With SCAN+rVV10, we obtain for MgAgCu (P4/nmm) a DOS within ~0.2 eV of E$_F$ of 0.295 states/eV per atom.